Calculated properties

cubic Sc2O3 [Ia-3], N on O's site next to N on O's site, in its lowest form at each charge | DD-r2SCAN (remark: the supercell may bias an open shell's anisotropy; not checked against measurements) | biaxial strain coefficient of the defect formation energy ((001) plane, tensile positive), lowest value over all orientations, charge state +3, Fermi energy at the valence-band edge -206 meV/% | maximum dE_f/dε over defect orientations for biaxial tensile strain in the (001) plane, q = +3, E<sub>F</sub> at the VBM -75 meV/% | strain derivative of the defect formation energy for uniaxial stress along [110] (tensile strain positive), charge state +3, E<sub>F</sub> at the VBM, minimum over defect orientations -85 meV/% | formation energy change per unit tensile strain under [110] uniaxial stress, highest value over orientations, q = +3, E<sub>F</sub> at the valence band maximum 15 meV/%
5-atom Nb cluster on clean Ge(100), p(2×2) asymmetric-dimer reconstruction, lowest total energy among the structures sampled, no cluster-surface reaction | DFT (PBEsol) (remark: the same calculation in r2SCAN+rVV10 missed its lab check; an atom lies within the surface; rests on an intact structure that is metastable against reacting with the surface) | formation energy per atom relative to the bulk metal 0.96 eV | reaction energy for dissociation into adsorbed fragments of 3 and 2 atoms 0.94 eV
pristine GaN(10-10), N atom (bonded to 2 C, and to Ga of the surface) of intact adsorbed pyridine, adsorbate coverage of 1.01 per nm² | HSE06 ΔSCF on r2SCAN+rVV10 geometries (remark: not checked against measurements; less sure, as electrons probably drifted into a level that the hole pulls down) | N 1s binding energy shift referenced to N bonded to 2 C in gaseous C5H5N 0.97 eV
beta-Ga<sub>2</sub>O<sub>3</sub> [C2/m, No. 12], Ti<sub>Ga</sub>-Li<sub>Ga</sub>, charge 0, spin 1/2, on the Ga site with 4 O at a mean 1.84 Å and the Ga site with 6 O at a mean 2.00 Å, about C1 symmetry, nucleus: Ga with 6 O at 1.92 to 2.08 Å, 2.01 Å from the atom with the most spin | r2SCAN on HSE06 geometries (remark: the sign means little, as η is near 1) | nuclear quadrupole coupling constant (NQCC) of gallium-69 -8.09 MHz
hexagonal La2O3 [P-3m1], Zr on La's site next to interstitial H, charge +1, spin 1/2, about C1 symmetry, nucleus: Zr with 5 O at 2.05 to 2.22 Å and 1 H at 2.42 Å, part of the defect, 2.42 Å from the atom with the most spin | DD-PBE0 on HSE06 geometries (remark: not checked against measurements; this charge is never the stable one) | ⁹¹Zr nuclear quadrupole coupling constant (NQCC) -47.6 MHz
single Au adatom at a densely packed step edge of Ta(110) | transition-state theory on PBEsol (remark: the same calculation in r2SCAN+rVV10 missed its lab check on barriers) | rate constant k(25 °C) per path for terrace hops 49000 s⁻¹ | rate constant k(100 °C) per path for terrace hops 1.4e+06 s⁻¹ | rate constant k(250 °C) per path for terrace hops 6.4e+07 s⁻¹ | rate constant k(400 °C) per path for terrace hops 5.3e+08 s⁻¹
lone cesium adatom on suspended monolayer 1H-MoSe<sub>2</sub> with one Mo vacancy and its entire first Se coordination shell of six atoms also vacant | HSE06+rVV10 on r2SCAN+rVV10 geometries (remark: the same calculation in r2SCAN+rVV10 missed its lab check; the empty opening is metastable) | E<sub>ads</sub> at the most favorable site, referenced to the isolated atom, positive for binding 3.55 eV | saddle-point energy for permeation relative to the free atom -2.49 eV | energy change from an adatom on the pristine sheet to the most stable site -1.74 eV | relative energy of the pass-through transition state (zero: adatom on pristine sheet) -0.67 eV
In-Zn-O in the amorphous phase (In:Zn at. ratio 1:3), O atom (neighbours Zn at 1.89 Å (which has 3 O), Zn at 1.91 Å (4 O), Zn at 1.92 Å (4 O); 2.89 Å from the defect) at an O vacancy holding one H (charge -1; as H on metal; the missing O was bonded to 1 In and 3 Zn; nearest metals Zn at 1.5 Å, Zn at 1.9 Å, In at 2.2 Å, Zn at 2.7 Å and Zn at 2.9 Å) | HSE06 ΔSCF on r2SCAN geometries (remark: not checked against measurements; a learned potential made the glass; it may ionize in a larger cell; metals trap two of the electrons, and in HSE06 such forms are almost never as stable as charge +1; without the cell's charged background, about 0.2 eV higher per unit of positive charge) | O 1s core-level binding energy shift relative to the O average in the defect-free film -0.16 eV
Nb_5 on TiN(111):NH, with NH in all sites of the next N layer, minimum-energy piled-up or vertical arrangement | r2SCAN+rVV10 (remark: an idealized termination) | shortest Nb-Nb distance in the cluster 2.17 angstrom | shortest distance to a surface N atom 2.08 angstrom | net Bader charge of the cluster 2.79 e | Hirshfeld-partitioned net spin moment on the supported cluster 0.0 Bohr magnetons | energy to detach the cluster from the support with its shape held frozen (positive if bound) 8.77 eV
H-covered Si<sub>0.5</sub>Ge<sub>0.5</sub>(100) surface (2×1, 1 H on each dimer atom), etch step (*Ge)2(*SiH)Ge• + CHF3(g) → (*Ge)2(*SiH)GeF + CHF2(g) (the dangling bond taking F from CHF3), 1.22 nm² surface cell | rev-vdW-DF2//r2SCAN+rVV10 (remark: not checked against measurements; one random arrangement of the alloy) | adsorption energy of the pre-reaction complex (negative if exothermic) -0.18 eV | ΔE<sub>rxn</sub> with reactants and products at infinite separation 0.66 eV | ΔE (separated reactants → adsorbed products) 0.49 eV | desorption energy of the gas-phase product 0.17 eV
SiBr<sub>3</sub>I_ads → SiBr<sub>2</sub>I_ads + Br_ads on silicon-terminated Mo<sub>5</sub>Si<sub>3</sub>(110) | harmonic transition-state theory on optB88-vdW//rev-vdW-DF2 (remark: the same calculation in rev-vdW-DF2 missed its lab check on barriers; DFT didn't follow the whole path) | lg(k<sub>fwd</sub>/s⁻¹) at 200 °C 11.7 | lg(k<sub>fwd</sub>/s⁻¹) at 300 °C 11.9 | lg(k<sub>fwd</sub>/s⁻¹) at 400 °C 12.0 | 300 °C reverse rate constant per site at unit coverages, log10(k/s⁻¹) -3.8 | log10 of the reactive sticking coefficient at 300 °C 0.0
β-Si<sub>3</sub>N<sub>4</sub>(0001) with surface group densities of 6.0 nm⁻² for NH<sub>2</sub> and 6.0 nm⁻² for NH, etch step (*N)2(*NH)Ti(NH2) + HF(g) → (*N)2(*NH)TiF + NH3(g) (HF replacing NH2; Ti in place of the reacting Si atom), 1.50 nm² surface cell | RPBE//r2SCAN+rVV10 (remark: r2SCAN+rVV10 missed its lab check on barriers; a higher saddle may lie on the way; the saddle covers only a later part of the step) | energy barrier measured from the path's initial state -0.05 eV | transition-state energy relative to the separated reactants -0.93 eV | overall reaction barrier, taken as the greatest climb from any state to a later one on the energy profile including desorption 0.00 eV
Ga-Zn-O in the amorphous phase (Ga:Zn at. ratio 2:1), O atom (neighbours Ga at 1.87 Å (which has 4 O), Ga at 1.87 Å (4 O), Ga at 2.07 Å (3 O); 3.14 Å from the defect) at an O vacancy (charge 0; the missing O was bonded to 3 Ga; nearest metals Ga at 1.4 Å, Ga at 1.5 Å, Ga at 2.8 Å, Ga at 3.4 Å and Ga at 3.6 Å) | HSE06 ΔSCF on r2SCAN geometries (remark: not checked against measurements; a learned potential made the glass; includes a lasting rearrangement of the glass) | O 1s core-level binding energy shift relative to the O average in the defect-free film -0.07 eV
Si–N bond-breaking reaction of Si(NH<sub>2</sub>)<sub>2</sub>(OH)-N(SiH<sub>3</sub>)<sub>2</sub> (a cluster representing silicon nitride) with F⁻ and NH<sub>4</sub>⁺ in water, 3 additional explicit water molecules, 1 M preassociated etchant, associative pathway | ωB97M-V/C-PCM//B3LYP-D4 (remark: this method missed its lab check) | G<sub>rel</sub> of the 3rd intermediate (adduct, T = 25 °C, zero at isolated reactants) -25.8 kJ mol⁻¹ | G<sub>rel</sub> of the 4th TS (2 hydrogen transfers, 25 °C, zero at separated reactants) 50.6 kJ mol⁻¹ | G(INT4, adduct) − G(separated reactants) at 25 °C 34.7 kJ mol⁻¹ | relative Gibbs energy of transition state 5 (Si–N scission, 25 °C, separated reactants = 0) 37.2 kJ mol⁻¹ | G<sub>rel</sub> of the product complex (25 °C, reference: infinitely separated reactants) -35.1 kJ mol⁻¹
gas-phase dissociation GaMe3(NCMe) → GaMe2(NCMe) + CH3, NCMe: acetonitrile | CCSD(T)//ωB97X-D3(BJ) (remark: not checked against measurements) | bond cleavage energy at 0 K 3.35 eV
SiF<sub>2</sub>N(CH<sub>3</sub>)<sub>2</sub>(ads) → N(CH<sub>3</sub>)<sub>2</sub>(ads) + SiF<sub>2</sub>(ads) on NiSi(010) (Ni–Si termination, axis order b < a < c) | rev-vdW-DF2 (remark: this method missed its lab check) | intrinsic activation energy of the surface step, from the adsorbed reactant 0.65 eV
zinc-blende GaP, V<sub>P</sub>-Zn<sub>Ga</sub>, charge +2, atom: P with 1 Zn at 2.29 Å and 3 Ga at 2.34 to 2.37 Å, 2.3 Å from the defect | HSE06 ΔSCF on r2SCAN geometries (remark: such values missed their lab check, which had only other elements; one k-point can split like atoms by about 0.3 eV) | ΔE<sub>B</sub>(P 2p) relative to the perfect crystal 0.25 eV
α-cristobalite SiO<sub>2</sub>(101) surface with 4.9 single silanol groups/nm², reaction O-Ge(OMe)3* + Se(SiMe3)2 → O-Ge(OMe)2(Se(SiMe3))* + SiMe3(OMe) (ligand swap with a co-reactant; following O-H* + Ge(OMe)4 → O-Ge(OMe)3* + MeOH; the grafted Ge is bonded to one O of the surface), 1.63 nm² supercell | r2SCAN+rVV10 | post-reaction bond distance R(Ge-Se) of the newly formed bond 2.30 angstrom
the aqueous oxidation of the Si-Si bond of SiH3-SiH3 (a cluster model of silicon) by Cl2, 3 further explicit waters, etchant at 1 mol/L, one-step oxidation | ωB97M-V/SMD//B3LYP-D4 (remark: this method missed its lab check; the change with temperature is unreliable) | ΔG‡ at 80 °C (maximum rise in G from the reactants or any prior minimum) 107.5 kJ mol⁻¹ | common logarithm of the transition-state theory (TST) rate per bond per second in 1 molar etchant at 80 °C -3.0
amorphous La2Si2O7, reaction La-O + H2S → La-SH + H-O of one molecule with one La-O bond, at one 2.43 Å bond picked as typical, with the attacked La bonded to 6 O, and the leaving O to 1 Si and 2 La at angles of 116° and 136° to the bond | r2SCAN+rVV10 (remark: a learned potential made the glass; other bonds change too; the attacked bond doesn't fully break) | ZPVE contribution to the reaction energy ΔE<sub>r</sub> (w.r.t. the gas-phase reactant and guest-free glass) 0.11 eV
Al(CH<sub>3</sub>)<sub>2</sub> adsorbed on the mixed aluminum/cobalt-terminated (110) face of CoAl already covered with 3.3 PF<sub>3</sub> species per square nanometer, surface cell area 0.91 nm² | rev-vdW-DF2 (remark: an adsorbed state may be short-lived) | minimum bond length from adsorbed-species aluminum to surface cobalt 2.32 angstrom | shortest aluminum-aluminum bond from adsorbate to surface 3.04 angstrom | maximum Al–C bond distance in the adsorbate 2.00 angstrom | maximum C–H bond distance in the adsorbate 1.13 angstrom
an N vacancy with added 2 F near the interface of Si3N4 on the polar faces of GaN, 1.4 Å into the GaN from interface 1, the Ga face, (0001), of GaN against Si3N4 | HSE06 hybrid DFT (remark: one site in one model; the defect moves or rebonds away from this site; this method missed its lab check) | thermodynamic charge-state transition energy (+1/-1) from the valence band top of GaN 3.06 eV
lithium fluoride LiF [Fm-3m, No. 225], stretched along [100], otherwise unconstrained | r2SCAN meta-GGA (remark: this method missed its lab check; in r2SCAN an instability sets in before the peak) | theoretical tensile strength, taken at the first true-stress peak 7.70 GPa | theoretical strength as a fraction of the modulus of elasticity E 0.065
aqueous HO<sub>2</sub>⁻ oxidizing the Si-Si bond of the silicon model cluster SiH<sub>3</sub>-SiH<sub>3</sub>, 6 extra explicit H2O, [etchant] = 1 M, multistep oxidation pathway | r2SCAN-D4/SMD//B3LYP-D4 (remark: this method missed its lab check; the change with temperature is unreliable) | common logarithm of the transition-state theory (TST) rate per bond per second in 1 molar etchant at 80 °C 6.3